HfZrZn4, (100) film, about 8 Å thick ({11-20} on the underlying hexagonal axes), with Hg for the outermost Zn; optB88-vdW; near-Fermi-level density of states (DOS, window half-width ≈ 0.2 eV): 0.778 states/eV per atom
TlCdZrF7 [Cmcm], neutral fluorine monovacancy (V_{F}) (site 4 of 4), 40-atom cell; LDA (remark: doubtful: a label or description may not fit the structure that was computed); largest atomic spin magnetic moment: 0.650 μ_B
BaMgAu [P-62m]; rMS-RPBEl; near-Fermi-level density of states (DOS, window half-width ≈ 0.2 eV): 0.760 states/eV per atom
Pb5SnS4Se2 [P-3m1], (10-10) surface, 3.6 Å film; WC (remark: doubtful: it includes the strain energy of another functional's geometry); E_surf: 0.62 J/m^2
kusachiite (copper bismuth oxide), molybdenum incorporated on the bismuth sublattice (Mo_{Bi}), 1 in 8; r²SCAN (remark: not the ground state; doubtful); energy of substitution: -0.07 eV
YTOS [I4/mmm], (101) surface plane, 7.4 Å film; r²SCAN; E_surf: 1.04 J/m^2
Fr3KBr4 [Cmmm]; r²SCAN (remark: doubtful); hole effective mass (harmonic mean over directions): 1.436 m_e
TaBSe [R-3m], neutral tantalum monovacancy (V_{Ta}), 24-atom cell; r2SCAN+D3(BJ); near-Fermi-level density of states (DOS, window half-width ≈ 0.4 eV): 0.299 states/eV per atom
Sc3Cu2Ga9 [Immm]; HSE06; near-Fermi-level density of states (DOS, window half-width ≈ 0.4 eV): 0.282 states/eV per atom
Sr4NiPd3Se8 [C2/m]; r²SCAN; mixing energy relative to SrPdSe2 and SrNiSe2 in the Cmcm structure: 2.433 meV per atom
AuCrTe2 [R-3m], (11-20) surface plane, 3.9 Å film; HSE12s; largest atomic spin magnetic moment: 3.697 μ_B
Mg6RhIn2 [P31m], gallium incorporated on the indium sublattice (Ga_{In}), 1 in 12; HSE06 (remark: doubtful); near-Fermi-level density of states (DOS, window half-width ≈ 0.4 eV): 0.321 states/eV per atom